Crystal	Case	Functional	Remark	Result
low-density a-InGaZnO4 (ρ = 4.75 g/cm³)	O atom (bonded to 3 Ga at 1.90 to 1.97 Å), defect-free, quenched sample 1	LAK on r²SCAN geometries	such values missed their lab check; a learned potential made the glass	¹⁷O QCC (C_Q) 4.81 MHz
amorphous SiO2 with 4.1 OH/nm²	tricarbonyl(2,3-dimethylbutadiene)ruthenium adsorbed on a full inhibitor layer of acetic acid (bound by AcOH + OH* → C2H3O2* + H2O; 3.4 per nm²), less one molecule per cell,, 1.45 nm² cell	HSE06-D3(BJ)//r²SCAN+rVV10	not checked against measurements; one patch of a glass that a learned potential made; the slab has a lower form	E_ads of the molecule (negative = bound) -0.76 eV
amorphous HfO2 with 6.7 OH per nm²	reaction RuCpEt(CO)2 → Ru(C5H5)(CO)2* + Et* (RuCpEt(CO)2 = dicarbonyl(cyclopentadienyl)(ethyl)ruthenium), 1.19 nm² cell, gas at 10 Pa	transition-state theory on r²SCAN+rVV10	this method missed its lab check on sticking probabilities; a lower path may exist; a structure isn't fully relaxed; one patch of a glass that a learned potential made; the saddle may be that of another motion; with estimated vibrations	log10 of the prefactor of the reaction from the adsorbed state in s⁻¹ at 250 °C 12.4; log10 k_fwd (k_fwd in s⁻¹, adsorbed reactant) at 250 °C -11.2